According to PBEsol, the band of the rock of GeH3 bonded to Ge (mixed with the rock of GeH3 bonded to Si; 2 modes per cell) at the reacting site after the step Ge2H6(g) → GeH3* + GeH3* (at neighbouring atoms of two dimers in one row (bare Si and bare Ge)) on otherwise H-covered Si(001)-2×1 (2.4 nm² cell) (remark: the product may have lower forms) has an ω_harm (intensity-weighted mean) of 441 cm^-1.